Calculated properties

According to rev-vdW-DF2, a neutral vacancy on the S sublattice in Pb6S2Se3Te [P-3m1, no. 164] (36-atom supercell, referenced to the pure elements) (remark: doubtful: it includes the strain energy of another functional's geometry) has a defect formation enthalpy ΔH_f of 2.33 eV. At the r2SCAN+SOC level, a neutral Ti interstitial in Ba2TiNbO6 [Fm-3m] (40-atom cell, from the pure elements) shows a defect formation enthalpy ΔH_f of 5.43 eV.